DFT results

Q: What does HSE06 give for a P_O center in MgO in Fm-3m, #225 (charge 0, spin 1/2, about D3d symmetry, nucleus: P with 6 Mg at 2.31 Å, part of the defect and with the most spin) (remark: the isotropic part lacks core polarization)?
A: The ³¹P HFC Axx (principal value of smallest magnitude) is -251 MHz, the ³¹P hyperfine parameter Ayy (principal value of intermediate magnitude) is -251 MHz and the largest-magnitude principal value of the ³¹P hyperfine tensor is 513 MHz.

Task: estimate the rev-vdW-DF2 result for one Mo atom on free-standing monolayer 1H-TaS2 with O in place of one S of the upper face (at the transition state for passing through).
Answer: out-of-plane position relative to the sheet centre plane -0.84 Å, Mo Bader charge 1.03 e, Hirshfeld magnetic moment of Mo 0.00 μB, total spin moment of the cell 0 μB, minimum Mo–O separation 2.07 Å and minimum Mo–S separation 2.19 Å

Q: What does PBE0-D3(BJ)//ωB97X-D3(BJ) give for the gas-phase dissociation InMe2(Me-amd) → InMe2 + Me-amd (Me-amd: N,N'-dimethylacetamidinato) (remark: not checked against measurements)?
A: The 0 K bond dissociation energy is 3.48 eV.

Q: What does LDA give for TiO2 in the anatase structure with Ti-site substitution of 1 Si per 8 f.u. ((101) film at -2% biaxial strain, space group Cm, the ideal anatase cell's axes) (remark: the same calculation in PBEsol on the r2SCAN+rVV10 structure missed its lab check)?
A: The optical dielectric constant along the a axis is 6.27, the ε∞ along b is 6.47 and the ε^∞_cc is 5.97.

Task: estimate the LAK on r²SCAN geometries result for an O atom (bonded to 2 Ga and 1 Zn; 2.63 Å from the defect) at an O vacancy holding one H (charge -1; as H on metal; the missing O was bonded to 1 In, 1 Ga and 1 Zn; nearest metals Zn at 1.5 Å, Ga at 1.6 Å, In at 2.4 Å, Ga at 3.1 Å and Zn at 3.3 Å) in amorphous mixed oxide of indium, gallium and zinc in the atomic proportions 1:3:2 (remark: such values missed their lab check; a learned potential made the glass; the structure isn't a minimum in HSE06; metals trap two of the electrons, and in HSE06 such forms are almost never as stable as charge +1).
Answer: ¹⁷O quadrupolar coupling constant C_Q 3.98 MHz

Q: What does scalar-relativistic LDA give for the isolated neutral Ge–Ta diatomic system (lowest state found, head-on (180° c.m. scattering), c.m. energies) (remark: not checked against measurements; lacks spin-orbit coupling, which matters here)?
A: The closest-approach distance at 1 eV is 1.775 Å, the closest-approach distance at 3 eV is 1.714 Å, the closest-approach distance at 10 eV is 1.577 Å, the closest-approach distance at 30 eV is 1.372 Å and the closest-approach distance at 100 eV is 1.116 Å.

Task: estimate the r²SCAN+rVV10 result for ZrBr4/α-cristobalite SiO2(101), single-silanol density 4.9 nm⁻² (coverage 0.61 × 10¹⁴ cm⁻², molecular state) (remark: this method missed its lab check).
Answer: ΔE_ads (negative means binding) -1.10 eV

Q: What does r²SCAN give for a Ga atom (neighbours O at 1.85 and 1.89 Å; H at 1.55 Å; nearest metal Zn at 2.69 Å; 1.55 Å from the defect) at an O vacancy holding one H (charge 0; as H on metal; the missing O was bonded to 1 In, 1 Ga and 1 Zn; nearest metals Ga at 1.6 Å, In at 1.8 Å, Ga at 2.6 Å, Ga at 3.5 Å and Ga at 3.6 Å) in non-crystalline InGaZnO4 (remark: not checked against measurements; a learned potential made the glass; the structure isn't a minimum in HSE06; this method's Ga and In couplings were 30 to 70% too small in two measured radicals; the isotropic part lacks core polarization; this form is never the stable one in HSE06)?
A: The ⁶⁹Ga Fermi-contact hyperfine constant is -5.0 MHz, the gallium-69 principal hyperfine value of least magnitude is -84.0 MHz, the intermediate-magnitude principal component of the gallium-69 hyperfine interaction is -91.0 MHz and the principal ⁶⁹Ga hyperfine coupling constant of largest magnitude is 160 MHz.

Q: What does ωB97X-D3(BJ) give for gaseous Ti(SH)4⁺ (doublet, cation of: tetrakis(sulfanyl)titanium)?
A: The net atomic charge of titanium in the Hirshfeld scheme is 0.41 e, the least positive Hirshfeld charge on one sulfanyl ligand is 0.08 e, the most positive Hirshfeld charge on one sulfanyl ligand is 0.21 e, the Hirshfeld spin population ρ_spin(Ti) is -0.05, the lowest Hirshfeld spin population on one sulfanyl ligand is 0.02 and the highest Hirshfeld spin population on one sulfanyl ligand is 0.51.

Task: estimate the r²SCAN+rVV10//rev-vdW-DF2 result for the reaction Ir(acac)3* → Ir(acac)2* + acac* on Ir(111) precovered with 3.7 NH per nm² (1.61 nm² cell, acac: acetylacetonate) (remark: the same calculation in rev-vdW-DF2 missed its lab check on clean surfaces' barriers; the search may have missed a lower arrangement of the layer).
Answer: intrinsic activation energy of the surface step, from the adsorbed reactant 1.04 eV and ETS − E(gas-phase reactant) -0.43 eV

Q: What does optB88-vdW//rev-vdW-DF2 give for the reaction Co(iPr-dad)2(g) + Si2H6(g) → CoSi2(s) + 8/3 CH3CCH(g) + 2 CH3CN(g) + C2H4(g) + 2 HCN(g) + 23/3 H2(g) (iPr-dad: 1,4-diisopropyl-1,4-diazabutadiene) (remark: this method missed its lab check, putting depositions too far uphill)?
A: The reaction energy without zero-point or thermal corrections is 10.60 eV, the reaction free energy at 200 °C with each gas at 1 bar is -0.47 eV, the reaction free energy at 300 °C with each gas at 1 bar is -2.40 eV and the reaction free energy at 400 °C with each gas at 1 bar is -4.35 eV.

Q: What does r²SCAN give for cation–anion codoped Pca2₁ ZrO2 (Ta on 12.5% of cation sites, N on 6.25% of anion sites) (fully relaxed at zero stress, one Zr28Ta4O60N4 special quasirandom structure, uniform switching path that exchanges the polar and spacer layers) (remark: not checked against measurements)?
A: The relative energy of the reversed state (initial state = 0, dopants not redistributed) is 30.5 meV per formula unit and the spontaneous polarisation along c, taken as half the switched charge is 52.3 μC/cm2.

Q: What does harmonic transition-state theory on RPBE//rev-vdW-DF2 give for the surface reaction SiBr3Cl(ads) → SiBr3(ads) + Cl(ads) on C49-TiSi2(021) with Si termination (lattice parameters a < c < b)?
A: The log10 of the backward rate constant in site⁻¹ s⁻¹ at 300 °C and unit coverages is -1.0 and the log10 of the reactive sticking coefficient at 300 °C is -14.5.

Task: estimate the DD-PBE0 on HSE06 geometries result for a V_Y center in cubic Y2O3 in Ia-3, #206 (charge +2, spin 3/2, on the Y site with 6 O at a mean 2.28 Å, about C2 symmetry, nucleus: Y with 6 O at 2.18 to 2.62 Å, 4.75 Å from the atom with the most spin, mean of 2 alike) (remark: the state is in doubt; the ground state is unsure; the isotropic part lacks core polarization).
Answer: A_iso(⁸⁹Y) 0.41 MHz and anisotropic ⁸⁹Y hyperfine parameter b (A∥ = a + 2b) -0.08 MHz

Q: What does HSE06 give for an O atom (bonded to 2 Si at 1.59 to 1.72 Å with an angle of 131°; 2.3 Å from the defect's centre; 1.2 Å into the amorphous SiO2 from the interface) at interstitial H (charge -1; 0.1 Å into the Si from the interface) in a stack of SiO2 on (110) silicon (remark: one small model of the interface)?
A: The net charge on O from ground-state IAO population analysis is -0.94 e.

Task: estimate the rev-vdW-DF2 result for Re_2 cluster on the clean α-Al2O3(0001) surface (lowest-energy structure found, unreacted with the surface) (remark: the same calculation in r2SCAN+rVV10 missed its lab check; the flat form isn't level).
Answer: energy released per atom when isolated adatoms aggregate into the cluster (positive if exothermic) 2.52 eV, dissociation energy for loss of one atom as an isolated adatom 5.04 eV, per-atom energy with the bulk metal as zero 4.25 eV and per-atom atomisation energy of the adsorbed cluster into gas-phase atoms, leaving the clean slab 3.83 eV